[DFT (r2SCAN)] V2MoC3 (C2/m, #12): shear modulus = 215 GPa, Young's modulus = 529 GPa
[HSE06+D3] TiCl2 (P63/mmc, #194): calculated band gap = 1.52 eV